Task: estimate the optPBE-vdW result for Ni substituting for Co in Ca2CoCuN2 in Pmmm (1 in 4) (remark: doubtful: it includes the strain energy of another functional's geometry).
Answer: substitution energy -0.21 eV

Task: estimate the EAM (force field) result for Ti5MoCu2 in I4/mmm, no. 139.
Answer: mean atomic volume 16.1 Å³/atom

Task: estimate the PBEsol result for a neutral zinc-on-copper antisite defect (5-fold site) in La3Cu4Zn7 in C2/m, no. 12 (28-atom cell, from the pure elements) (remark: doubtful: it relaxed to a cell whose proportions differ from the given one's by over 8%).
Answer: defect formation energy -0.21 eV

Task: estimate the r²SCAN result for the Zr4NiCu (101) surface in P4/mcc, no. 124 (6.0 Å film).
Answer: mean nearest-neighbour distance 2.628 Å, slab thickness between the outermost nuclei 4.615 Å and shortest interatomic distance 2.507 Å

Q: What does PBEsol give for the Ca8Mg2Rh (001) surface in C2/m, no. 12 (6.7 Å film)?
A: The workfunction is 3.06 eV.

Q: What does PBEsol give for a sulfur-for-oxygen substitution in BaLaO in P4/nmm, no. 129 (1 in 8) (remark: doubtful: it relaxed to a cell whose proportions differ from the given one's by over 8%)?
A: The substitution energy is 3.55 eV.

Q: What does WC give for ZrPdGe in Pnma, no. 62 (remark: doubtful: it includes the strain energy of another functional's geometry)?
A: The ΔE_f is -0.96 eV/atom.

Task: estimate the HSE06 result for a bismuth-for-calcium substitution in BaCaGe in Pnma, no. 62 (1 in 8) (remark: doubtful: it includes the strain energy of another functional's geometry).
Answer: substitution energy 0.66 eV

Q: What does MACE-MPA-0 (machine-learned potential) give for an arsenic-for-bismuth substitution in NaMnBi in P4/nmm, no. 129 (1 in 8)?
A: The substitution energy is -0.80 eV.

Task: estimate the r²SCAN0 result for a vanadium-for-aluminum substitution in WAlO4 in C2/m, no. 12 (1 in 8).
Answer: calculated largest energy gap near the Fermi level 3.103 eV, calculated energy separation between the highest filled and lowest empty states 3.103 eV, net spin magnetisation per cell 2 μ_B and largest on-site spin moment 1.662 μ_B

Task: estimate the r²SCAN+D3(BJ)-ATM result for an aluminum-for-gallium substitution in ZrCu2Ga in Fm-3m, no. 225 (1 in 8).
Answer: mean density of states in a window of roughly ±0.4 eV centred on E_F 0.283 states/eV per atom

Q: What does PBEsol give for Ba2SrCa in F-43m?
A: The mean density of states in a window of roughly ±0.4 eV centred on E_F is 1.408 states/eV per atom.